Task: estimate the r2SCAN meta-GGA result for AcHf2N3 (P-3m1) (face: (0 1 2)).
Answer: minimum surface energy among terminations of the (012) plane 1.20 J m⁻² and (012) work function for the energetically most favorable termination 2.42 eV